Simulation summary

Q: What does r2SCAN+rVV10 give for MgNiFeSnSe$_{4}$ (space group No. 99)?
A: The formation energy from the elements is -0.3 eV per atom.

Task: estimate the r2SCAN result for Bi$_{2}$IrO$_{5}$ (space group No. 15).
Answer: magnetic moment 0.0 Bohr magnetons per atom